SCAN+rVV10 gives KScSiSe2S2 in P21 an electron effective mass of 1.61 m_e. r2SCAN predicts that Mn3Co5Pd2 in P3m1 has a density of states within about 0.2 eV of the Fermi level of 0.723 states/eV per atom, a spin polarisation near the Fermi level of -59.69 % and a largest spin moment on one atom of 3.797 μB.